First-principles data

unpassivated clean InP(110) surface, reaction Zn(CH3)2(g) → ZnCH3* + CH3* (dissociative adsorption; ZnCH3 goes to the P atom and CH3 to the In atom) at two top atoms that face each other across a trough (bare In and bare P), 1.47 nm² cell; HSE06-D3(BJ)//r2SCAN+rVV10 (remark: not checked against measurements); adsorption energy before reaction (negative if bound) -1.05 eV; reaction energy relative to the separated reactants -1.01 eV
baddeleyite-type hafnium oxide, Sc_Hf–Ta_Hf complex, charge -1, spin 1/2, about C1 symmetry, nucleus: Hf with 7 O at 2.05 to 2.25 Å, 3.44 Å from the atom with the most spin; hybrid DFT (HSE06) (remark: hardly checked against measurements for such a metal; the isotropic part lacks core polarization); isotropic hyperfine coupling constant of ¹⁷⁷Hf 12.6 MHz; axial part (A∥ − A_iso)/2 of the ¹⁷⁷Hf hyperfine tensor 0.29 MHz
Si2N2O (Cmc21), Co on Si's site, charge -1, spin 2, about C1 symmetry, nucleus: Si with 1 O at 1.63 Å and 3 N at 1.68 to 1.74 Å, 3.06 Å from the atom with the most spin; PBEsol on HSE06 geometries (remark: the isotropic part lacks core polarization); ²⁹Si isotropic hf coupling (Axx + Ayy + Azz)/3 -3.12 MHz; ²⁹Si dipolar hyperfine coupling T (A∥ = a_iso + 2T) -0.61 MHz
bare tetragonal SrTiO3(001), SrO-ended, ordered monolayer of the thiol C10H5F17S (R-SH → RS* + H*, R = 1H,1H,2H,2H-perfluorodecyl, H* on a surface anion); rev-vdW-DF2 (remark: this kind of calculation missed its lab check); grafting density giving the lowest per-molecule energy (of 1.65, 2.2 and 3.3) 1.65 molecules/nm²
rutile titanium dioxide (P42/mnm, No. 136), Al_Ti–Mg_Ti complex, charge 0, spin 1/2, about C1 symmetry, nucleus: O with 3 Ti at 1.92 to 2.03 Å, 2.98 Å from the atom with the most spin; hybrid DFT (HSE06) (remark: a lower, rearranged state exists); ¹⁷O A_iso -4.02 MHz; ¹⁷O dipolar hyperfine coupling T (A∥ = a_iso + 2T) -5.00 MHz; ¹⁷O NQCC 1.87 MHz; quadrupolar asymmetry parameter ηQ 0.65; net unpaired spin inside the atomic Voronoi polyhedron 0.027 electrons; local s-channel spin population (PAW-sphere projection) 0.001 electrons
HfO2 in the tetragonal P42/nmc phase with 6.25% strontium and 6.25% molybdenum substitution on the cation sublattice, stress-free, one quasi-random Hf28Sr2Mo2O64 cell; HSE06 on r2SCAN+rVV10 geometries (remark: the same calculation in r2SCAN+rVV10 missed its lab check; the tetragonal cell is distorted, and is tetragonal only on average); relative energy with respect to the ferroelectric Pca2_1 phase -18.2 meV per formula unit
amorphous InZnO_x (In/Zn = 5/1), O atom (bonded to 3 In and 1 Zn at 2.13 to 2.27 Å), defect-free, quenched sample 5; HSE06 on r2SCAN geometries (remark: such values missed their lab check; a learned potential made the glass); ¹⁷O QCC (C_Q) -2.96 MHz
OH⁻ attack on an In(OH)2(H2O)-PH2 cluster representing InP with In–P bond rupture in aqueous medium, no further explicit waters, etchant at 1 mol/L, hydrolysis; PBE0-D3(BJ)/SMD//B3LYP-D4 (remark: this method missed its lab check; the metal has fewer neighbors than in many solids, so may react far more easily than its film; the metal may hold too few waters; with so few waters the barrier may be far off; ωB97M-V's barriers on metals are below measured ones); effective activation Gibbs energy at 25 °C (maximum rise above the lowest preceding minimum, reactants included) 104.2 kJ mol⁻¹; log10 of the Eyring rate constant per bond (s⁻¹) at 25 °C and 1 M etchant -5.5
4H-silicon carbide (P63mc, No. 186), Ge_Si–Ti_Si complex, on the hexagonal site of Si and the quasi-cubic site of Si, net spin 0 μB at charge 0 and 1 μB at charge -1; DD-r2SCAN (remark: the pair isn't bound at some charges; such values missed their lab check); luminescence band width at 0 K for capture of a hole by the defect with charge -1 0.40 eV
rearranged form of bare β-Si3N4(0001), one impact of a neutral 35 eV Ar atom, incident along the normal, on a line that passes 1.78 Å from N 0.8 Å below the top and 0.46 Å from Si 1.9 Å below the top, slab at 0 K, depths below the host's highest atom, negative above it; r2SCAN molecular dynamics (remark: one trajectory, not a mean); potential energy gain after 34.5 fs 16.24 eV; potential energy gain after 51.3 fs 22.24 eV; potential energy gain after 68.5 fs 19.68 eV; potential energy gain after 84.7 fs 19.40 eV; potential energy gain after 115 fs 13.32 eV; potential energy gain after 130.1 fs 11.32 eV
bilayer of PtSSe (Se-Pt-S from the bottom) on PtSSe (S-Pt-Se from the bottom) in AbC AcB stacking, sites lettered from the bottom, anions in capitals; rev-vdW-DF2 (remark: not checked against measurements); potential step (top vacuum minus bottom vacuum) 83.9 mV; in-plane rigid-layer mode frequency 18.2 cm⁻¹; interlayer breathing frequency ωLB in the rigid-layer model 26.9 cm⁻¹; average electrostatic potential at the top-layer atoms relative to the bottom-layer atoms 73.8 mV
a-InGaZnO (In:Ga:Zn = 2:1:1), In atom (bonded to 6 O; 3.78 Å from the defect) at an O vacancy with one H 2.6 Å away (charge -1; as H on metal; the missing O was bonded to 3 In; the metals nearest to the vacant site are In at 1.7 Å, In at 1.8 Å, In at 2.3 Å, In at 3.1 Å and Ga at 3.4 Å); HSE06 on r2SCAN geometries (remark: such values missed their lab check, which had only other elements; a learned potential made the glass; it may ionize in a larger cell; metals trap two of the electrons, and in HSE06 such forms are almost never as stable as charge +1); nuclear quadrupole interaction constant C_Q(¹¹⁵In) 111 MHz
reaction Al(CH3)BrCl* → Al(CH3)Br* + Cl* on Al-terminated D023-ZrAl3(110); RPBE//rev-vdW-DF2 (remark: this method puts whole depositions too far uphill); reaction energy with each species adsorbed separately -0.08 eV
a perfect crystal of hcp Ru, pulled normal to (10-15) at 0 K with the lateral lattice held and no shear, in its smallest cell, which allows no slip, tension positive; DFT (PBEsol); stress along the loading direction at 13.5% strain 43.6 GPa; stress along the loading direction at 15% strain 40.9 GPa; stress along the loading direction at 18% strain 37.4 GPa; stress along the loading direction at 21% strain 34.4 GPa
bare Cu(111), one impact of a neutral 25 eV Kr atom, incident along the normal, aimed at a point 0.1 Å from the highest Cu atom, on a line that passes 0.10 Å from Cu at the top and 1.36 Å from Cu 2.1 Å below the top, slab at 0 K, depths below the host's highest atom, negative above it; r2SCAN molecular dynamics (remark: one trajectory, not a mean); lattice kinetic energy of the slab at time 78 fs 13.72 eV; lattice kinetic energy of the slab at time 121.3 fs 8.91 eV; lattice kinetic energy of the slab at time 206.9 fs 5.83 eV; lattice kinetic energy of the slab at time 331.8 fs 7.51 eV; lattice kinetic energy of the slab at time 459 fs 4.04 eV; lattice kinetic energy of the slab at time 542.7 fs 3.69 eV
amorphous SiBCN containing 8 atomic percent hydrogen (modeled as Si28B24N54C8H10), one NO molecule, at one cell's lowest site, centred 2.7 Å from the nearest atom of the undisturbed glass, closest contact O to H 2.48 Å; r2SCAN on r2SCAN+rVV10 geometries (remark: not checked against measurements; the glass is a bond-switching model; the search can miss sites where the gas takes an electron or reacts; for the intact gas, which may also react with the glass); solution energy E_sol (gas-phase reference, negative = bound) -0.17 eV
H transfer to the surface (SiH2Cl2* → SiHCl2* + H*) on the Si-terminated Mo3Si(110) slab with a preadsorbed Cl layer of 8.9 atoms nm⁻², 1.35 nm² cell; RPBE//rev-vdW-DF2 (remark: the layer rearranges into a higher form than its reference, and a lower one may exist; the barrier may be too low, as DFT didn't follow the whole path); Ea,rev (from separately adsorbed products) 0.85 eV
amorphous SiO2 with a surface OH density of 4.1 nm⁻², band of the antisymmetric deformation of CH3 bonded to Si (4 modes per cell) at the reacting site after the step O-H* + SiMe3(OEt) → O-SiMe2(OEt)* + CH4, 1.5 nm² cell; r2SCAN+rVV10 (remark: such values missed their lab check in r2SCAN+rVV10; one small patch, and a learned potential made the glass; the product may have lower forms); intensity-weighted band centre (harmonic) 1445 cm⁻¹; harmonic frequency of the deuterated isotopologue (D replacing H) 1042 cm⁻¹
organosilicate glass (SiCOH) with one methyl group to each Si (modelled as Si22C22O33H66), reaction Si-CH3 + H2S → Si-SH + CH4 of one molecule with one Si-CH3 bond, at one 1.84 Å bond picked as typical, with the attacked Si bonded to O at 1.63, O at 1.63, O at 1.63 and C at 1.84 Å, and the leaving C to 3 H and 1 Si at angles of 111°, 111° and 111° to the bond; transition-state theory on r2SCAN+rVV10 (remark: not checked against measurements; the glass is a bond-switching model; no tunnelling or back reaction); log10 of the pre-exponential factor in s⁻¹ at 25 °C, including the zero-point contribution 12.1; log10 rate coefficient (s⁻¹, molecule already at the bond, 400 °C) -6.4; base-10 logarithm of the per-bond reaction rate in s⁻¹ under equilibrium with the gas phase (p = 1 bar, T = 400 °C) -13.2; log10 of the pre-exponential factor in s⁻¹ at 400 °C, including the zero-point contribution 11.7; log10 rate coefficient (s⁻¹, molecule already at the bond, 900 °C) 1.2; base-10 logarithm of the per-bond reaction rate in s⁻¹ under equilibrium with the gas phase (p = 1 bar, T = 900 °C) -5.3
clean TiN(100) slab, surface Ti atom (bonded to 5 N, and to Cl of the adsorbate; 0.1 Å above the adsorbate-free surface's top heavy atom) beside the adsorbed product of the step BCl3 → BCl2* + Cl*, coverage 0.86 per nm²; RPBE ΔSCF on r2SCAN+rVV10 geometries (remark: its lab check passed, but had no case like this; the product may have lower forms); Ti 2p3/2 BE shift from the substrate signal 0.45 eV
W2N (ditungsten nitride) (I41/amd, No. 141), free-standing [100] nanowire (d = 0.93 nm), 24 atoms per repeat, as W16N8, 300 K, current along the wire; RPBE on rescaled r2SCAN geometries (remark: not checked against measurements); ballistic Landauer conductance 4.34 G₀; area-normalized ballistic conductance 0.490 ×10¹⁵ S/m²; per-area ballistic conductance ratio (G/A)/(G/A)_bulk 0.555; relative conductivity σ/σ_bulk (constant-τ approximation, same τ for both) 0.416
bare C54-TiSi2(001), surface Si atom (bonded to Si and 4 Ti, and to Mo of the adsorbate; 0.1 Å below the adsorbate-free surface's top heavy atom; one of 2 alike) beside intact adsorbed MoCl5, coverage 0.64 per nm²; PBEsol ΔSCF on r2SCAN+rVV10 geometries (remark: its lab check passed, but had no case like this; the thin slab distorts; the surface is metastable, as it has a lower form; at best metastable, as a reacted form is lower); Si 2p3/2 binding energy (referenced to the Fermi level, calibrated to one measured line) 99.35 eV; Si 2p3/2 BE shift from the substrate signal 0.20 eV
HfZrO4 (HZO) (Pc, No. 7), Al_Hf–C_O complex, polar orthorhombic phase, Hf and Zr in alternate (001) planes, charge 0, spin 1/2, on the O site with 2 Hf and 1 Zr at a mean 2.11 Å, about C1 symmetry, nucleus: Hf with 7 O at 2.09 to 2.28 Å, 3.11 Å from the atom with the most spin; hybrid DFT (HSE06); net unpaired spin inside the atomic Voronoi polyhedron 0.007 electrons; local s-channel spin population (PAW-sphere projection) 0.001 electrons; p contribution to the site's PAW-sphere spin magnetisation 0.001 electrons; Nd↑ − Nd↓ in the atom's PAW sphere 0.007 electrons
transition state in the aqueous cleavage of the Si-O bond of Si(CH3)2-O in the ring Si(CH3)2O(SiH2O)2 (a cluster model of a low-k organosilicate) by H3PO4, 3 further explicit waters, etchant at 1 mol/L, direct path with no adduct; at this point: Si-O forms, Si-O breaks and 3 H transfers; ωB97M-V/SMD//B3LYP-D4; Si-O WBO (bond to leaving group) 0.45; intrinsic atomic orbital (IAO) charge on the Si center 1.62 e; IAO charge on the leaving O -1.00 e; WBI(Si–O, forming) 0.38
O vacancy in amorphous In–Sn–Zn–O with a cation ratio In:Sn:Zn of 3:1:2; hybrid DFT (HSE06) (remark: a learned potential made the glass; not checked against measurements); standard deviation across sites of the minimum activation energy for a single vacancy jump, in the +2 charge state 0.32 eV
the reaction CHOH* → CH* + OH* on Ir(111) precovered with 5.8 CH3C per nm², 1.03 nm² cell; RPBE//rev-vdW-DF2 (remark: not checked against measurements); reaction energy with each species adsorbed separately -0.04 eV
hydroxyl-terminated α-Al2O3(0001) at a bridging OH coverage of 15.3 nm⁻², surface Al atom (bonded to 5 O; 1.4 Å below the adsorbate-free surface's top heavy atom) beside intact adsorbed NbCl5, coverage 0.73 per nm²; PBEsol ΔSCF on r2SCAN+rVV10 geometries (remark: its lab check passed, but had no case like this; a bond of the surface opens); Al 2p3/2 BE shift from the substrate signal 0.44 eV
unsupported 6-cation-layer ZrO2 (001) slab cleaved from the antipolar Pbca phase, indexed on a 10.1 × 5.3 × 5.1 Å cell, bare, doped with 1 Al for Zr and 1 interstitial H per 53 Å² cell, dopants in the second cation layer; r2SCAN+rVV10 (remark: this method missed its lab check; includes a lasting rearrangement of the host; includes a lasting rearrangement of the host with the dopants in the middle; includes a rearrangement of a face with the dopants in the middle); Al segregation energy with respect to the middle of the slab (negative values favor segregation) -1.134 eV per Al
V2AlC (vanadium aluminum carbide) (P63/mmc, No. 194), lanthanum diffusion via vacancies, on Al's site, paired with a vacancy of Al; PBEsol on r2SCAN geometries (remark: the same calculation in r2SCAN missed its lab check; may not be converged with the cell's size); activation energy of diffusion at a fixed vacancy concentration -0.02 eV
amorphous phase of Ta72Ti18N10, melt-quenched; DFT (PBEsol) (remark: a learned potential made the glass); gravimetric density 14.1 g/cc
initially bare CoSi2(111), ending in a Si-Co-Si trilayer, after adsorbing 12.8 S per nm², 1.10 nm² cell; r2SCAN+rVV10 (remark: a rebuilt layer, which a real surface needn't reach); initial-state mean Bader charge of the surface cobalt atoms that go on to bond 2 added S -1.02 e; mean net atomic charge (Bader) after modification, surface Co with 2 added S neighbours -0.52 e; starting mean length of the surviving Co–Si back bonds at surface Co to which 2 added S will be bonded 2.293 Å; mean bond distance from surface Co carrying 2 added S to its back-bonded Si neighbours, intact bonds, after modification 2.317 Å
wurtzite aluminum nitride, Hf_Al–O_N complex, charge +1, spin 1/2, about C1 symmetry, nucleus: N with 4 Al at 1.88 to 1.89 Å, 3.55 Å from the atom with the most spin; hybrid DFT (HSE06); ¹⁴N principal hyperfine coupling constant (smallest in magnitude) 26.3 MHz; nitrogen-14 hyperfine interaction tensor eigenvalue with the middle absolute value 26.5 MHz; A(¹⁴N) principal value (largest in magnitude) 33.7 MHz; part of the ¹⁴N hyperfine constant a_iso due to core-electron spin polarization -1.84 MHz